{"compound": "BeTaB", "space_group": "I4₁md", "method": "r2SCAN", "net magnetic moment [μB per atom]": 0.00}
{"compound": "Sn₂Mg₂Ba", "space_group": "P4/nmm", "method": "r2SCAN", "net magnetic moment [μB per atom]": 0.00}
{"compound": "Gd3Rh2B2N3", "space_group": "I4/mmm", "method": "r2SCAN", "remark": "the magnetic order is undecided", "net magnetic moment [μB per atom]": 0.00}
{"compound": "Pd₃Ca₃H₂", "space_group": "P4/mmm", "method": "r2SCAN", "net magnetic moment [μB per atom]": 0.00}
{"compound": "ordered Ba₀.₇₅Sr₀.₂₅B₂S₄", "space_group": "P222", "method": "r2SCAN", "net magnetic moment [μB per atom]": 0.00}
{"compound": "RbSb2(PO4)(SO4)2", "space_group": "P-1", "method": "r2SCAN", "net magnetic moment [μB per atom]": 0.00}
{"compound": "IrMo₆Si", "space_group": "Pm3̄", "method": "r2SCAN", "net magnetic moment [μB per atom]": 0.00}
{"compound": "BeLiAs", "space_group": "P4/nmm", "method": "HSE06", "net magnetic moment [μB per atom]": 0.00}
{"compound": "ThRh3", "space_group": "Pm-3m", "method": "PBEsol", "net magnetic moment [μB per atom]": 0.00}
{"compound": "InNa₂Br₃", "space_group": "P4/nmm", "method": "r2SCAN+rVV10", "net magnetic moment [μB per atom]": 0.00}
{"compound": "Tl₂CdSr", "space_group": "P4/mmm", "method": "PBEsol", "net magnetic moment [μB per atom]": 0.00}
{"compound": "Na₅PS₄Br₂", "space_group": "Amm2", "method": "PBEsol", "net magnetic moment [μB per atom]": 0.00}
{"compound": "Mg7CdTa4O18", "space_group": "P3", "method": "r2SCAN+rVV10", "net magnetic moment [μB per atom]": 0.00}
{"compound": "Re₂Cs₂S₅", "space_group": "R3̄c", "method": "r2SCAN+rVV10", "net magnetic moment [μB per atom]": 0.00}
{"compound": "Bi₂TeS₂", "space_group": "R3m", "method": "r2SCAN+D4", "net magnetic moment [μB per atom]": 0.00}
{"compound": "CdSb₄Se₇", "space_group": "P3̄m1", "method": "r2SCAN+D4", "net magnetic moment [μB per atom]": 0.00}